At the DFT-r2SCAN level, F3 Li3 Mo1 O3 in R3 shows a mean atomic volume of 10.2 Å³ per atom.
At the DFT-PBEsol level, WMoRuCo in Pmm2 shows a Hill-averaged Poisson ratio of 0.334, a longitudinal sound speed in the polycrystalline material of 5.803 km s⁻¹, a transverse wave speed cT in a polycrystalline solid of 2.897 km s⁻¹ and a Debye temperature ΘD from the average sound velocity of 405.2 K.
At the PET-MAD-S 1.6 (machine-learned potential) level, Hf1 Mo5 in P4/mmm shows a Voigt–Reuss–Hill shear modulus of 95.23 GPa, a polycrystalline Young's modulus (Hill) of 241.6 GPa, an elastic stiffness coefficient c11 of 326.4 GPa, an elastic stiffness coefficient c12 of 107.3 GPa, an elastic stiffness coefficient c13 of 101.0 GPa and an elastic stiffness coefficient c33 of 295.4 GPa.
According to r²SCAN+rVV10, S3 Se1 Sn8 Te4 in R-3m (on the lattice of Pb8S3SeTe4) (remark: doubtful: the gap is so narrow that the bands may be crossed or inverted) has a calculated Eg (direct) of 0.052 eV.